Al2Co (space group Fm-3m) was studied in GGA-PBEsol, where its formation energy from the elements equals -0.27 eV atom⁻¹.